{"compound": "slab model of the monoclinic HfO2 (011) surface (P21/c, free-standing, 8 cation layers)", "system": "with 4 H2O taken up on each face per 37 Å² cell", "method": "r2SCAN+rVV10", "remark": "not checked against measurements", "layer-averaged cation Bader charge (cation layer 1 from the surface, mean of top and bottom) [e]": 2.68, "layer-averaged cation Bader charge (cation layer 2 from the surface, mean of top and bottom) [e]": 2.66, "layer-averaged cation Bader charge (cation layer 3 from the surface, mean of top and bottom) [e]": 2.65, "layer-averaged cation Bader charge (cation layer 4 from the surface, mean of top and bottom) [e]": 2.65}
{"compound": "unsupported (0001) slab of corundum-type α-Al2O3 (space group R-3c) containing 5 cation layers", "system": "indexed on a 4.8 × 4.8 × 13.0 Å cell, bare", "method": "r2SCAN+rVV10", "remark": "not checked against measurements", "layer-averaged cation Bader charge (cation layer 1 from the surface, mean of top and bottom) [e]": 2.48, "layer-averaged cation Bader charge (cation layer 2 from the surface, mean of top and bottom) [e]": 2.52, "layer-averaged cation Bader charge (cation layer 3 from the surface, mean of top and bottom) [e]": 2.52}